formula, space group, case, method, remark, result
tetragonal SnGeO4, "P-42_1m, No. 113", -, HSE06@PBE, -, calculated bandgap energy 2.80 eV
orthorhombic ZrHf3O8, "Cmmm, No. 65", "(010) surface plane, 10.4 Å film", HSE06@PBE, -, CBM depth below vacuum 3.58 eV
L12 MnPt3, "Pm-3m, No. 221", "(111) surface plane, 8.9 Å film", revPBE, doubtful: it includes the strain energy of another functional's geometry, surface energy σ 1.40 J/m^2
B1 CdSe, -, "(001) surface plane, 8.5 Å film", AM05, -, E_vac − EF 4.88 eV
alpha-LiSiNO, -, "(100) surface plane, 7.9 Å film", HSE06@PBE, -, ionization energy 6.97 eV
cubic Ag3Zn, "Pm-3m, No. 221", "(111) surface plane, 9.2 Å film", PET-OMAD-S (machine-learned potential), -, surface energy σ 1.00 J/m^2
ScInSb4Se8Br2, -, 2D form, DFT-PBEsol, -, CBM depth below vacuum 4.29 eV
rhombohedral ZnSnS2, "R3m, No. 160", "2D form, 2 layers", rev-vdW-DF2, doubtful, ionization energy 5.84 eV